Compound, Space group, Case, Method, Remark, Result
Sc4Te4Se(110) surface, C2/m, 15.1 Å thick film, DFT (r2SCAN), -, DOS near E_F (about ±0.2 eV) 0.510 states/eV per atom
Zn3S2Te, P63mc, -, MACE-MPA-0 (machine-learned potential), without LO-TO splitting, highest-frequency Γ mode without LO–TO splitting 301 1/cm
Ag3In(100) surface, Pmmn, 9.4 Å thick film, r²SCAN+rVV10, doubtful: it includes the strain energy of another functional's geometry, surface energy per unit area 1.03 J/m²
Au4In3Sn2Sb, P3m1, "neutral indium vacancy defect (site 1 of 3), 30-atom supercell", optB88-vdW, -, DOS near E_F (about ±0.4 eV) 0.404 states/eV per atom